First-principles data

At the r2SCAN+rVV10 level, wurtzite Ga0.75Sc0.25N with 4.17% Y on the cation sublattice (cell and ions relaxed to zero stress, single Ga34Sc12Y2N48 SQS cell) shows a volume per cation of 24.47 Å3, a c/a axial ratio of 1.578 and an average internal parameter u of 0.3857.
At the transition-state theory on r2SCAN+rVV10 level, the reaction MoCl5 → MoCl4* + Cl* at a full inhibitor layer of aniline (bound by aniline → C6H6N* + H*; 1.4 per nm²), less one molecule per cell, on dried amorphous SiO2, with strained, exposed Si and 1.4 free OH per nm² (1.45 nm² cell, gas at 10 Pa) (remark: not checked against measurements; one patch of a glass that a learned potential made; the product can fall back, so it assumes a further step that takes 1 s; the slab has a lower form; with estimated vibrations) shows a log10 of the net rate per site in s⁻¹ at 250 °C, ignoring competing reactions of 4.1, a log10 of the net rate per site in s⁻¹ at 400 °C, ignoring competing reactions of 1.1 and a log10 of the net rate per site in s⁻¹ at 550 °C, ignoring competing reactions of -1.5.
According to ωB97M-V//PBE0-D3(BJ), the gas-phase reaction SiCl3(NHtBu) → SiCl3(NH2) + Me2C=CH2 (remark: not checked against measurements) has a single-step barrier height in enthalpy at 298 K of 271.5 kJ mol⁻¹, a Gibbs free energy of activation at 298 K and 1 bar (one step) of 267 kJ mol⁻¹, a Gibbs free energy of activation at 500 K and 1 bar (one step) of 265 kJ mol⁻¹ and a Gibbs free energy of activation at 700 K and 1 bar (one step) of 263 kJ mol⁻¹.
According to r2SCAN+rVV10 on rev-vdW-DF2 geometries, an ordered monolayer of the carboxylic acid C12H24O2 (R-COOH → RCOO* + ½ H2, R = undecyl) on pristine Mo(110) (4.09 molecules per square nanometre, with 2 in the computational cell) (remark: this kind of calculation missed its lab check; such changes were mostly too negative; a carboxylate has bent over, and binds through its carbon too) has a work function change upon coating of -0.79 eV.
According to transition-state theory on PBE0-D3(BJ), the gas-phase reaction Sn(NHtBu)4 → Sn(NH2)(NHtBu)3 + Me2C=CH2 (remark: not checked against measurements) has a log10 of the high-pressure-limit unimolecular rate constant k∞ in s⁻¹ at 200 °C of -15.7, a log10 of the high-pressure-limit unimolecular rate constant k∞ in s⁻¹ at 300 °C of -10.7 and a log10 of the high-pressure-limit unimolecular rate constant k∞ in s⁻¹ at 400 °C of -7.2.
At the CCSD(T)//ωB97X-D3(BJ) level, Cl⁻ formation from gaseous ZrOCl by electron-induced ion-pair dissociation, leaving ZrO⁺ (remark: not checked against measurements; some of this molecule's thresholds have a large triples correction) shows a thermochemical threshold E_th(0 K) of 8.09 eV.
According to ωB97M-V//ωB97X-D3(BJ), gaseous CoCl2(SMe2)⁻ (anion of: dichloro(dimethyl sulfide)cobalt) has a ground-state multiplicity of 3.
According to dielectric-dependent range-separated hybrid r2SCAN, As on Se's site in free-standing monolayer 2H-WSe2 has a preferred charge state when the Fermi level lies at the middle of the band gap of -1 e, a q_max (stable charge states) of 0.00 e and a q_min (stable charge states) of -1 e.
At the PBEsol (partly with r2SCAN force constants) + T-matrix and Boltzmann transport level, Mg(i) in cubic GaP (charge state +2, free-carrier scattering neglected, defect concentration 1 × 10²⁰ cm⁻³) (remark: the same calculation in r2SCAN missed its lab check on dopants that give free carriers; the defect's scattering is probably a little low) shows a thermal conductivity (lattice part, 200 K) of 79.8 W/m·K, a thermal conductivity (lattice part, 400 K) of 40.9 W/m·K and a thermal conductivity (lattice part, 600 K) of 27.4 W/m·K.
At the B3LYP-D4/C-PCM level, the first transition state in the aqueous cleavage of the Si-O bond of SiF2-O in the ring SiF2O(SiH2O)4 (a cluster model of SiO2) by HF (3 further explicit waters, etchant at 1 mol/L, associative path; at this point: Si-F forms and H transfer) shows a distance between the central Si and the leaving O of 1.607 angstrom, an unsigned wavenumber of the imaginary mode of 219 cm⁻¹, a forming Si–F bond distance of 2.333 angstrom and a bond angle between the attacking and departing groups of 81 degrees.
According to transition-state theory on r2SCAN+rVV10 with PBEsol's prefactor, a lone Ru adatom on an Sn-doped Ru(0001) surface (1/4 of top-layer sites substituted) (remark: not checked against measurements; functionals disagree on its spin; the slab's magnetism may be an artefact; the added element's arrangement is assumed) has a hop frequency per pathway in the easiest direction at 25 °C of 0.010 s⁻¹, a hop frequency per pathway in the easiest direction at 100 °C of 8.0 s⁻¹, a hop frequency per pathway in the easiest direction at 250 °C of 16000 s⁻¹ and a hop frequency per pathway in the easiest direction at 400 °C of 1.1e+06 s⁻¹.
At the ωB97M-V//ωB97X-D3(BJ) level, gaseous [InH3]2 (name: indium trihydride dimer) shows a contribution of hydrogen 1s atomic orbitals to the molecular orbital that loses an electron on vertical ionization of 69 %, a contribution of indium 5p atomic orbitals to the molecular orbital that loses an electron on vertical ionization of 26 % and a r_rms of the orbital vacated on vertical ionisation of 2.6 angstrom.